First-principles data

According to AMSET in r2SCAN with spin-orbit coupling, cubic CuCs2SbBr6 (Fm-3m) (temperature: 300, carriers: electrons, doping: 19) has a Seebeck coefficient calculated with AMSET at room temperature and an electron concentration of 10¹⁹ cm⁻³ of -238 μV/K.